Calculated properties

Q: What does r2SCAN give for Ba2SrV2O8 in C2/m?
A: The formation energy is -3.0 eV/atom.

Q: What does r2SCAN+rVV10 give for Sr2VO3Cl in No. 129?
A: The largest atomic moment is 1.45 μB, the magnetisation is 0.00 T, the size of the spin polarisation at Fermi level is 0.0 % and the lead of parallel spins over the best other order is -1 meV per magnetic atom.

Task: estimate the r2SCAN result for La2CrRuO6 in No. 14.
Answer: spin polarisation of a current along its best direction 0.0 %, largest altermagnetic splitting 0.00 eV, mean altermagnetic splitting 0.000 eV and lead of the best altermagnetic order over the best other -9.2 meV per magnetic atom

Task: estimate the r2SCAN result for SrPd2P2 in No. 139.
Answer: density 6.82 g/cm³, cohesive energy 4.26 eV/atom and states at Fermi level 0.36 per eV per atom

Task: estimate the PBE result for CsCoBr3 in P63/mmc.
Answer: computed band gap 0.4 eV

Q: What does r2SCAN+U give for ScCrO2 in No. 166?
A: The density is 4.03 g/cm³ and the energy above competing phases is 197 meV/atom.

Task: estimate the r2SCAN+rVV10 result for Ta2OsPtSn2 in No. 122.
Answer: volume 20 Å³/atom

Q: What does PBE give for BaAgBi in No. 194?
A: The magnetic moment is 0.0 μB/atom.

Q: What does r2SCAN give for calcium superoxide in No. 123?
A: The lead of parallel spins over the best other order is -18 meV per magnetic atom.

Task: estimate the r2SCAN+U result for LiPb2FeO4 in No. 5.
Answer: formation energy -1.4 eV/atom

Task: estimate the r2SCAN+rVV10 result for Sr2SeS in R-3m.
Answer: formation energy -2.4 eV/atom

Task: estimate the r2SCAN+U result for Mn2OBr2 in No. 139.
Answer: largest atomic moment 4.08 μB, magnetisation 0.00 T and lead of parallel spins over the best other order -102.7 meV per magnetic atom